Calculated properties

According to r²SCAN+D3(BJ), AuPd3 in I4/mmm has a mean atomic volume of 15 A^3/atom. At the HSEsol+SOC level, Se4SnTi in C2/m (ε_biax = +1.2% in the (100) plane) shows a DOS near EF (about ±0.2 eV) of 0.220 states/eV per atom. At the SevenNet-0 (machine-learned potential) level, SrCa2N2 in P-3m1 (remark: without LO-TO splitting) shows a highest optical phonon frequency at Γ of 395 cm⁻¹. According to DFT (PBEsol), CsKH2I4 in I422 (at 1 GPa) has a mean atomic volume of 34 A^3/atom. At the WC level, AuBiLaNa in F-43m shows a mean atomic volume of 27 A^3/atom. At the TASK level, Br2INbO in C2 shows a theoretical energy band gap of 1.7 eV. According to PET-OMat-S (machine-learned potential), AsGaTe2 in R-3m has a B0 of 46 GPa. According to r2SCAN meta-GGA, CdCsLiO2 in C2/m has a length of lattice vector a of 11.53 Å, a b-axis lattice constant of 3.682 Å, a lattice constant c of 8.384 Å, a volumetric mass density of 5.414 g/cm³, a mean distance to the closest neighbouring atom of 2.253 Å and a β (conventional cell) of 101.5 °. At the PET-MAD-S 1.6 (machine-learned potential) level, Zr5Li in P4/mmm shows a C11 of 114.2 GPa, a C12 of 30.07 GPa, a C13 of 57.49 GPa, a C33 of 73.12 GPa and a C44 of 40.88 GPa. According to LAK, AuCuSn in I4/mmm has a DOS near EF (about ±0.2 eV) of 0.270 states/eV per atom. According to SCAN+rVV10, B2Ir2LaN in I4/mmm (under uniaxial strain of +0.8% in the [001] direction) has a DOS near EF (about ±0.2 eV) of 0.185 states/eV per atom, a strain energy of 0.764 meV per atom and a uniaxial normal stress (compression negative) of 2.150 GPa. According to MS-PBEl, As2SiTi3Zr3 in P-62m has a DOS near EF (about ±0.2 eV) of 0.385 states/eV per atom. At the r²SCAN+rVV10 level, PdCu3 in I4/mmm shows a formation energy per atom of -0.1 eV atom⁻¹. According to PBEsol+DMFT, MnNa2ScSe4 in P2/m has a largest long-lived d-shell local moment in the paramagnetic state of 4.036 μB and a highest instantaneous on-site magnetic moment of the d electrons of 4.147 μB. At the B1WC level, CsYTe2 in R3m shows a theoretical lowest direct band-gap energy E_dir of 2.665 eV. According to DFT (PBEsol), As2Ba2Sr in P-3m1 has a B0 of 34 GPa. According to DFT (PBEsol), Na2SSe in P6_3mc has a theoretical energy band gap of 0.7 eV. At the DFT (PBEsol) level, Al2As2InP in I-4m2 shows a lowest ω_opt(Γ) (< 0 if imaginary) of 62.18 cm⁻¹. According to HISS, Ga3Si2Sr3Zn in P-62m has a DOS near EF (about ±0.2 eV) of 0.226 states/eV per atom. At the SevenNet-0 (machine-learned potential) level, In2Se2Te2Zn in C2 shows a B0 of 25 GPa. At the r²SCAN+SOC level, WRh in Pmma (-1.2% biaxial strain in the (010) plane) (remark: doubtful) shows a strain energy of 8.924 meV per atom. According to PET-OMAD-S (machine-learned potential), PbCdSnS3 in P3m1 has a lowest ω_opt(Γ) (< 0 if imaginary) of 53.08 cm⁻¹. According to optB88-vdW, BaCaSr4In2O2 in I4/mmm has a DOS near EF (about ±0.2 eV) of 0.829 states/eV per atom. At the optPBE-vdW level, Au6Rb2SSe3 in Cm shows a mean atomic volume of 30 A^3/atom.